Calculated properties

orthorhombic V$_2$Ru$_2$Ga (110) (Cmcm), film 5.9 angstroms in thickness by DFT (r2SCAN) -> work function 3.87 eV
cubic LaYNiCu (110) (F-43m), film 7.3 angstroms in thickness by DFT (r2SCAN) -> surface energy 0.96 J/m2
orthorhombic Zn$_4$S$_2$SeTe (Pmm2), neutral S-on-Te antisite defect (S$_{Te}$), 32-site supercell, all Δμ = 0 relative to the elemental phases by hybrid DFT (HSE06) (remark: doubtful: it includes the strain energy of another functional's geometry) -> formation energy -0.91 eV
CdSbO2F (P21/m) by PBEsol+D3(BJ) -> hole mass (harmonic mean over directions) 0.815 m_e
rhombohedral KLaS$_2$ (11-20) (R-3m), film 4.2 angstroms in thickness by DFT (PBEsol) -> surface energy 0.59 J/m2
monoclinic AuAgBiSe$_3$ (P2$_1$/m), neutral Au-on-Bi antisite defect (Au$_{Bi}$), 24-site supercell, all Δμ = 0 relative to the elemental phases by DFT (r2SCAN) -> formation energy 1.47 eV
orthorhombic Rb$_2$Ni$_3$S$_4$ (110) (Fmmm), film 7.5 angstroms in thickness by WC (remark: doubtful: it includes the strain energy of another functional's geometry) -> surface energy 0.89 J/m2
tetragonal MgTi$_2$Nb (110) (P4/mmm), film 9.3 angstroms in thickness by hybrid DFT (HSE06) -> calculated band gap 0.00 eV
SbBO$_3$, P at the Sb position (P$_{Sb}$) in a sheet, 1 of 6 replaced by HISS (remark: doubtful) -> electron affinity 1.86 eV
trigonal Hf$_3$ZrSe$_7$Te (P3m1), Cl at the Se position (Cl$_{Se}$) (site 5 of 7), 1 of 21 replaced by rev-vdW-DF2 -> substitution energy -0.54 eV
cubic Ni$_7$Si (Fm-3m), Al at the Si position (Al$_{Si}$), 1 of 4 replaced by rVV10 -> density of states within about 0.4 eV of the Fermi level 1.290 states/eV per atom, net spin moment of the cell 10.8 μB, largest spin moment on one atom 0.573 μB
tetragonal Ca$_4$MgAg$_5$ (P4/mmm), Sr at the Ca position (Sr$_{Ca}$) (8-fold site), 1 of 16 replaced by PET-OMat-S (machine-learned potential) -> substitution energy 0.19 eV
rhombohedral YRuCo$_2$Ga$_4$ (10-10) (R-3m), film 4.7 angstroms in thickness by DFT (PBEsol) -> density of states within about 0.2 eV of the Fermi level 0.777 states/eV per atom, spin polarisation near the Fermi level -10.79 %, largest spin moment on one atom 1.157 μB
Ta4V5WC5 (P3m1), B substituting for C (site 1 of 5), 20% B by r2SCAN+D3(BJ)-ATM -> density of states within about 0.4 eV of the Fermi level 0.434 states/eV per atom
Sr3SbBr3 (Pm-3m) by hybrid DFT (HSE06) -> calculated widest gap near the Fermi level 2.268 eV, calculated gap between filled and empty levels 2.268 eV
orthorhombic RuPd$_5$GeSi$_2$ (Amm2) by DFT (PBEsol) -> elastic Debye temperature 301.8 K
rhombohedral RuNi$_2$Cu$_2$ (R-3m) by DFT (PBEsol) -> elastic constant C33 372.4 GPa, elastic constant C44 81.37 GPa, Poisson's ratio (Hill average) 0.307, longitudinal speed of sound in a polycrystal 5.899 km/s, transverse speed of sound in a polycrystal 3.113 km/s, elastic Debye temperature 459.3 K
tetragonal V$_4$Ru$_3$Co (110) (P4/mmm), film 10.5 angstroms in thickness by DFT (r2SCAN) (remark: doubtful) -> mean distance to the nearest neighbour 2.476 Å, distance between the film's outermost nuclei 8.645 Å, shortest distance between two atoms 2.386 Å
orthorhombic Ca$_2$Nb$_4$Ir$_3$Pt (Amm2) by BEEF-vdW -> density of states within about 0.4 eV of the Fermi level 0.633 states/eV per atom
orthorhombic Ni$_6$Sn$_4$InBi (Amm2) by DFT (PBEsol) -> volume 17.1 Å³/atom
TaMo2ReSe8 (Pmm2) by DFT (LDA) -> density of states within about 0.4 eV of the Fermi level 0.439 states/eV per atom, largest spin moment on one atom 0.000 μB
Pd4Mn5PtNi4 (Amm2) by DFT (PBEsol) (remark: not the ground state) -> volume 13.2 Å³/atom
MnGe2 (I4/mcm), Ga substituting for Ge, 1 in 16 by DFT (LDA) -> density of states within about 0.4 eV of the Fermi level 0.758 states/eV per atom, spin polarisation near the Fermi level 12.76 %, net spin moment of the cell 9.764 μB, largest spin moment on one atom 1.349 μB
orthorhombic InGaS$_3$ (Cmc2$_1$), 2D slab, 1-layer by HSE06+D3(BJ) -> electron affinity 4.29 eV